* wolframite-type scandium orthotantalate: HSE06 bulk modulus in HSE06 193 GPa, shear modulus in HSE06 82 GPa, Young's modulus in HSE06 217 GPa
* ZnBe3Te4 in I-42m: r2SCAN density 5.20 g/cm³, energy above competing phases 10 meV/atom, cohesive energy 3.22 eV/atom